{"compound": "InAuB₂C₂", "space_group": "P3̄m1", "system": "at the lattice parameters of InHgB₂C₂", "method": "rVV10", "mean distance to the nearest neighbour [Å]": 2.034, "mean distance from the Au site to its 6 nearest neighbours [Å]": 2.832}
{"compound": "LaCoAl₄ intermetallic", "space_group": "Pmma", "system": "-2.4% strain along the [001] axis, no transverse cell relaxation", "method": "DFT-PBEsol", "mean distance to the nearest neighbour [Å]": 2.517, "shortest distance from Co to its first shell of neighbours [Å]": 2.281, "longest distance from Co to its first shell of neighbours [Å]": 2.552}
{"compound": "Pb₇SSe₃Te₃", "space_group": "Cm", "system": "applied [100]–[010] shear of +3%", "method": "DFT (r2SCAN)", "remark": "doubtful: the cells may differ in a second way, such as a distortion that only some of them made, so their differences needn't come from the stated change", "mean distance to the nearest neighbour [Å]": 2.992, "shortest distance from Se to its first shell of neighbours [Å]": 2.962, "longest distance from Se to its first shell of neighbours [Å]": 3.378}
{"compound": "BeLa3PS4", "space_group": "P-43m", "system": "+2% biaxial strain in the (001) plane, other dimensions held", "method": "DFT-PBEsol", "mean distance to the nearest neighbour [Å]": 2.477, "shortest distance from S to its first shell of neighbours [Å]": 2.113, "longest distance from S to its first shell of neighbours [Å]": 2.113}
{"compound": "rutile FeF₂", "space_group": "P4₂/mnm", "system": "(001)-plane biaxial strain: +1%", "method": "DFT (r2SCAN)", "remark": "doubtful", "mean distance to the nearest neighbour [Å]": 1.986}
{"compound": "Li₄NH", "space_group": "I4₁/a", "system": "+2% (100) biaxial strain, out-of-plane dimension fixed", "method": "DFT-PBEsol", "mean distance to the nearest neighbour [Å]": 1.948, "shortest distance from Li to its first shell of neighbours [Å]": 1.934, "longest distance from Li to its first shell of neighbours [Å]": 2.191}
{"compound": "Ge2BiSbSe5", "space_group": "R3m", "system": "+1% biaxial strain in the (0001) plane, other dimensions held", "method": "rev-vdW-DF2", "mean distance to the nearest neighbour [Å]": 2.779, "shortest distance from Sb to its first shell of neighbours [Å]": 2.839, "longest distance from Sb to its first shell of neighbours [Å]": 2.977}
{"compound": "cobalt bromide CoBr₂", "system": "sheet", "method": "DFT-PBEsol", "mean distance to the nearest neighbour [Å]": 2.533, "height between the outermost atoms [Å]": 2.859, "lattice constant a [Å]": 3.622, "mean distance from the Br site to its 3 nearest neighbours [Å]": 2.533}